According to r2SCAN, Ca2Sn3PbTe6 in #5 has a mixing enthalpy with respect to Immm CaPb2Te3 and Immm CaSn2Te3 of 1.271 meV/atom.